First-principles data

[PBEsol] PbMn2O6 in P-31m (remark: not the ground state): density of states within about 0.4 eV of the Fermi level = 0.355 states/eV per atom, spin polarisation near the Fermi level = 58.65 %, largest spin moment on one atom = 2.340 μB
[HSE06] LaInZnTe₂Se in #6: bulk modulus = 17 GPa
[HSE06] Ga₂Al₂AsSb₃ in #8: shortest distance between two atoms = 2.474 Å
[PBEsol] Hf₄ZrC₄N in #160, neutral hafnium-on-zirconium antisite defect (Hf_Zr), supercell of 40 atoms: density of states within about 0.4 eV of the Fermi level = 0.162 states/eV per atom
[LDA] Ni₅B₃ in #69, substitutional gold impurity at the nickel site (Au_Ni) (4-fold site), on 1 of 20 sublattice sites: density of states within about 0.4 eV of the Fermi level = 0.520 states/eV per atom
[PBEsol] NbPd9Ag2 in P4/mmm, neutral Ag-on-Pd antisite (site 2 of 4), 24-atom cell, from the pure elements: formation energy = -0.1 eV
[PBEsol] BiGaO₃ in #148 (remark: doubtful: it relaxed to a cell whose proportions differ from the given one's by over 8%): mean electron effective mass = 0.95 electron masses
[AM05] Ba₂Zn₆Sn₃ in #157, neutral zinc self-interstitial (Znᵢ), supercell of 33 atoms: density of states within about 0.4 eV of the Fermi level = 0.228 states/eV per atom
[MACE-MPA-0 (machine-learned potential)] Y₂NiPd₇P₄ in #12, long dopant–dopant distance: interaction energy of the pair (negative for attraction) = -0.042 eV
[SOGGA] Ga₄AlP₄Sb in #8, (010) face, 7.9 Å thick (remark: doubtful: it includes the strain energy of another functional's geometry): surface energy = 0.8 J/m²
[PET-OMat-S (machine-learned potential)] CaGa₂O₄ in #227, substitutional cadmium impurity at the calcium site (Cd_Ca), on 1 of 4 sublattice sites: substitution energy = 3.5 eV
[PBEsol] MgZrIrAl in #216, (110) face, 4.5 Å thick: surface energy = 1.5 J/m²